First-principles data

amorphous multicomponent oxide with In, Ga and Zn cations in a mole ratio of 1:2:1, Ga atom (with a share of the trapped electrons; neighbours O at 1.89, 1.91 and 1.95 Å; nearest metal In at 2.64 Å; 1.43 Å from the defect) at an O vacancy (charge 0; the missing O was bonded to 1 In and 2 Ga; nearest metals Ga at 1.4 Å, In at 1.7 Å, Ga at 2.9 Å, Zn at 3.3 Å and Ga at 3.4 Å) by HSE06 on r2SCAN geometries (remark: such values missed their lab check; a learned potential made the glass) -> ⁷¹Ga C_Q -17.1 MHz, electric field gradient asymmetry parameter 0.35
low-density a-InGaZnO4 model with ρ = 4.75 g·cm⁻³, Ga atom (neighbours O at 1.87, 1.87 and 1.90 Å; H at 1.58 Å; nearest metal Ga at 2.81 Å; 1.58 Å from the defect) at an O vacancy holding one H (charge -1; as H on metal; the missing O was bonded to 1 Ga and 2 Zn; nearest metals Ga at 1.8 Å, Zn at 2.3 Å, Zn at 2.7 Å, In at 3.1 Å and Ga at 3.8 Å) by r²SCAN (remark: such values missed their lab check; a learned potential made the glass; metals trap two of the electrons, and in HSE06 such forms are almost never as stable as charge +1) -> ⁷¹Ga C_Q 25.1 MHz, electric field gradient asymmetry parameter 0.50
amorphous multicomponent oxide with In, Ga and Zn cations in a mole ratio of 2:1:2, Ga atom (bonded to 4 O at 1.81 to 1.91 Å), non-defective cell, melt-quench realization 1 by r²SCAN (remark: such values missed their lab check; a learned potential made the glass) -> ⁷¹Ga C_Q -14.4 MHz, electric field gradient asymmetry parameter 0.72
amorphous Ga2O3, Ga atom (bonded to 5 O; 2.94 Å from the defect) at interstitial H (charge -1; as H on metal; nearest metals Ga at 1.5 Å, Ga at 2.9 Å, Ga at 2.9 Å, Ga at 3.0 Å and Ga at 3.3 Å) by LAK on r2SCAN geometries (remark: such values missed their lab check; a learned potential made the glass; usually not the lowest form at this charge; the sign means little, as η is near 1) -> ⁷¹Ga C_Q -12.6 MHz
amorphous GaZnO_x (Ga/Zn = 5/1), Ga atom (bonded to 5 O; 2.50 Å from the defect) at an O vacancy holding two H (charge +2; as one H on metal and a hydroxyl; the missing O was bonded to 3 Ga; nearest metals Ga at 1.8 Å, Ga at 1.9 Å, Ga at 2.2 Å, Ga at 3.4 Å and Ga at 3.7 Å) by r²SCAN (remark: such values missed their lab check; a learned potential made the glass) -> ⁷¹Ga C_Q -20.1 MHz, electric field gradient asymmetry parameter 0.55
amorphous multicomponent oxide with In, Ga and Zn cations in a mole ratio of 1:1:2, Ga atom (bonded to 4 O; 3.76 Å from the defect) at an O vacancy (charge 0; the missing O was bonded to 1 In, 1 Ga and 2 Zn; nearest metals In at 1.5 Å, Zn at 2.2 Å, Zn at 2.3 Å, Ga at 2.7 Å and Zn at 3.5 Å) by LAK on r2SCAN geometries (remark: such values missed their lab check; a learned potential made the glass) -> ⁷¹Ga C_Q -7.5 MHz
amorphous InGaO_x (In/Ga = 1/2), Ga atom (bonded to 4 O; to 5 O without the defect; 3.95 Å from the defect) at an O vacancy holding one H (charge -1; as H on metal; the missing O was bonded to 2 In and 2 Ga; nearest metals Ga at 1.9 Å, Ga at 2.4 Å, In at 2.5 Å, In at 2.6 Å and In at 2.7 Å) by LAK on r2SCAN geometries (remark: such values missed their lab check; a learned potential made the glass; metals trap two of the electrons, and in HSE06 such forms are almost never as stable as charge +1) -> ⁷¹Ga C_Q -25.6 MHz
amorphous multicomponent oxide with In, Ga and Zn cations in a mole ratio of 2:3:1, Ga atom (bonded to 4 O at 1.78 to 1.87 Å), non-defective cell, melt-quench realization 1 by r²SCAN (remark: such values missed their lab check; a learned potential made the glass) -> ⁷¹Ga C_Q -18.6 MHz, electric field gradient asymmetry parameter 0.17
amorphous In-Ga-Zn oxide (In:Ga:Zn = 10:1:1), Ga atom (bonded to 4 O at 1.80 to 1.88 Å) (the higher in coupling of 2 such), defect-free, quenched sample 4 by LAK on r2SCAN geometries (remark: such values missed their lab check; a learned potential made the glass) -> ⁷¹Ga C_Q 19.0 MHz
amorphous multicomponent oxide with In, Ga and Zn cations in a mole ratio of 1:4:1, Ga atom (neighbours O at 1.84, 1.93, 1.96 and 2.08 Å; H at 1.60 Å; nearest metal Ga at 2.86 Å; 1.6 Å from the defect) at interstitial H (charge -1; as H on metal; nearest metals Ga at 1.6 Å, Ga at 1.7 Å, Ga at 2.9 Å, Ga at 3.1 Å and Ga at 3.2 Å) by HSE06 on r2SCAN geometries (remark: such values missed their lab check; a learned potential made the glass; usually not the lowest form at this charge) -> ⁷¹Ga C_Q -16.5 MHz, electric field gradient asymmetry parameter 0.17
amorphous multicomponent oxide with In, Ga and Zn cations in a mole ratio of 1:3:2, Ga atom (bonded to 5 O; 3.99 Å from the defect) at interstitial H (charge -1; as H on metal; nearest metals Ga at 1.5 Å, Zn at 2.6 Å, Ga at 3.0 Å, Ga at 3.0 Å and Ga at 3.1 Å) by r²SCAN (remark: such values missed their lab check; a learned potential made the glass; usually not the lowest form at this charge) -> ⁷¹Ga C_Q -12.6 MHz, electric field gradient asymmetry parameter 0.11
amorphous In-Ga-Zn oxide (In:Ga:Zn = 3:1:2), Ga atom (bonded to 4 O; 3.19 Å from the defect) at an O vacancy (charge +2; the missing O was bonded to 2 In and 1 Zn; nearest metals Zn at 2.0 Å, In at 2.3 Å, In at 2.6 Å, Ga at 3.2 Å and Zn at 3.3 Å) by LAK on r2SCAN geometries (remark: such values missed their lab check; a learned potential made the glass) -> ⁷¹Ga C_Q 8.9 MHz
amorphous multicomponent oxide with In, Ga and Zn cations in a mole ratio of 4:2:3, Ga atom (bonded to 4 O at 1.82 to 1.88 Å), non-defective cell, melt-quench realization 2 by r2SCAN with semicore states (remark: such values missed their lab check; a learned potential made the glass) -> ⁷¹Ga C_Q 22.9 MHz
amorphous In-Ga oxide (In:Ga = 1:1), Ga atom (neighbours O at 1.86, 1.88, 1.90, 1.98 and 1.98 Å; nearest metal Ga at 2.88 Å; 3.92 Å from the defect) at an O vacancy (charge +2; the missing O was bonded to 2 In and 1 Ga; nearest metals In at 2.1 Å, In at 2.7 Å, Ga at 3.0 Å, Ga at 3.1 Å and Ga at 3.2 Å) by r²SCAN (remark: such values missed their lab check; a learned potential made the glass; includes a lasting rearrangement of the glass) -> ⁷¹Ga C_Q 11.4 MHz, electric field gradient asymmetry parameter 0.81
amorphous Ga-Zn oxide (Ga:Zn = 2:1), Ga atom (bonded to 4 O; 3.84 Å from the defect) at interstitial H (charge -1; as H on metal; nearest metals Ga at 1.7 Å, Ga at 1.8 Å, Ga at 3.2 Å, Ga at 3.3 Å and Ga at 3.6 Å) by r²SCAN (remark: such values missed their lab check; a learned potential made the glass; usually not the lowest form at this charge; includes a lasting rearrangement of the glass) -> ⁷¹Ga C_Q -26.9 MHz, electric field gradient asymmetry parameter 0.78
amorphous InGaO_x (In/Ga = 1/5), Ga atom (bonded to 4 O; 3.02 Å from the defect) at interstitial H (charge -1; as a hydroxyl; nearest metals Ga at 2.4 Å, Ga at 2.4 Å, In at 2.5 Å, In at 2.6 Å and Ga at 3.0 Å) by HSE06 on r2SCAN geometries (remark: such values missed their lab check; a learned potential made the glass; metals trap two of the electrons, and in HSE06 such forms are almost never as stable as charge +1) -> ⁷¹Ga C_Q 35.8 MHz
amorphous multicomponent oxide with In, Ga and Zn cations in a mole ratio of 2:1:3, Ga atom (bonded to 4 O; 3.66 Å from the defect) at an O vacancy holding two H (charge +2; as one H on metal and a hydroxyl; the missing O was bonded to 1 In and 3 Zn; nearest metals Zn at 1.7 Å, Zn at 2.2 Å, Zn at 2.2 Å, In at 2.5 Å and Zn at 3.0 Å) by r²SCAN (remark: such values missed their lab check; a learned potential made the glass; the sign means little, as η is near 1) -> ⁷¹Ga C_Q -8.0 MHz, electric field gradient asymmetry parameter 0.90
amorphous multicomponent oxide with In, Ga and Zn cations in a mole ratio of 4:1:1, Ga atom (neighbours O at 1.87, 1.90 and 2.00 Å; H at 1.58 Å; nearest metal In at 3.05 Å; 1.58 Å from the defect) at an O vacancy holding one H (charge +1; as H on metal; the missing O was bonded to 1 In and 2 Ga; nearest metals Ga at 1.8 Å, In at 2.3 Å, Ga at 2.7 Å, In at 3.6 Å and In at 3.6 Å) by HSE06 on r2SCAN geometries (remark: such values missed their lab check; a learned potential made the glass) -> ⁷¹Ga C_Q 29.7 MHz, electric field gradient asymmetry parameter 0.40
amorphous InGaO_x (In/Ga = 3/1), Ga atom (bonded to 5 O; 2.84 Å from the defect) at interstitial H (charge +1; as a hydroxyl; nearest metals In at 2.5 Å, In at 2.7 Å, In at 2.7 Å, Ga at 2.8 Å and Ga at 2.9 Å) by r²SCAN (remark: such values missed their lab check; a learned potential made the glass; includes a lasting rearrangement of the glass) -> ⁷¹Ga C_Q 11.9 MHz, electric field gradient asymmetry parameter 0.16
amorphous multicomponent oxide with In, Ga and Zn cations in a mole ratio of 2:2:1, Ga atom (bonded to 4 O at 1.84 to 1.87 Å) (the higher in coupling of 2 such), non-defective cell, melt-quench realization 5 by r²SCAN (remark: such values missed their lab check; a learned potential made the glass) -> ⁷¹Ga C_Q 9.6 MHz, electric field gradient asymmetry parameter 0.64